Calculated properties

beta′-MoO3 (P21/c)
functional: rVV10
minimum distance from Mo to any other atom: 1.757 Å